DFT results

Zn$_2$TeSe (P$\bar{4}$m2) by HSE06 -> computed E$_g$ (direct) 1.979 eV, hole effective mass m$_h$* harmonically averaged over directions 0.272 m_0 [observed: ZnSe0.5Te0.5 (alloy, F-43m): band gap = 2.3 eV]
PtPdTe$_3$Se (P3m1) by RPA@r²SCAN (remark: doubtful: it includes the strain energy of another functional's geometry) -> enthalpy of formation -0.35 eV per atom
TaV$_2$Cr$_4$Mo (Pmmm) by optB86b-vdW -> computed electronic band gap 0.00 eV
CSe$_2$ (Pnma) by r²SCAN0 -> computed E$_g$ (direct) 4.263 eV